{"compound": "RuIn2", "space_group": "Fm-3m", "method": "r2SCAN meta-GGA", "shear modulus [GPa]": 36, "E [GPa]": 98}